Simulation summary

At the PET-OMat-S (machine-learned potential) level, a zinc atom occupying an aluminum lattice site (ZnAl) in HfFePtAl [F-43m] (1 in 8) shows an energy of substitution of 0.67 eV.